First-principles data

- cubic Cr3PtN [#221]: LDA density of states within about 0.4 eV of the Fermi level 1.266 states/eV per atom
- ZnAl2GeN4 [I-42m]: r²SCAN calculated smallest direct gap 3.370 eV
- triclinic CuAgCdGeS2Te2 [#1]: SOGGA energy of mixing from Cu2CdGeS2Te2 and Ag2CdGeS2Te2 in the C2 structure -0.742 meV/atom
- SrPbBr2Cl2 [P-4m2]: AM05 (remark: doubtful: the cell and its end members may not have kept one structure) energy of mixing from SrPbCl4 and SrPbBr4 in the P4/mmm structure 8.946 meV/atom
- Ba2GaSbO6 [Fm-3m]: HSE06 volume 13.0 Å³/atom
- HfTaTi4 [C2/m]: HSE06 volume 18.1 Å³/atom
- cubic MnRuNiAl [#216], uniaxially strained by +2.25% along [001], zero transverse strain: HSE06 lowest optical phonon at the zone centre (negative if imaginary) 193.0 cm⁻¹
- orthorhombic TiIrRhCu [#47]: PET-OMAD-S (machine-learned potential) energy of formation -0.55 eV/atom
- two-layer pseudowollastonite (calcium metasilicate), (001) in-plane biaxial strain of -1%: PBEsol (remark: without LO-TO splitting) top optical phonon 1146 cm-1
- monoclinic La2Ni2Zn [#12]: r²SCAN density of states within about 0.4 eV of the Fermi level 0.754 states/eV per atom
- tetragonal ordered Mg0.5Hg0.5Se [#115], (001) in-plane biaxial strain of +3.6%: HSE06 calculated smallest direct gap 1.448 eV, energy relative to the unstrained cell 10.24 meV/atom, mean in-plane stress, positive in tension 1.559 GPa
- KTaO3 [Pm-3m], +1.8% shear strain between [001] and [110]: LDA mean electronic relative permittivity 5.527, long-wavelength refractive index (mean over directions) 2.351; vs lab value: unstrained KTaO3 (Pm-3m): electronic permittivity 4.592; unstrained KTaO3 (cubic perovskite, Pm-3m): refractive index 2.24 (at 633 nm, 298 K)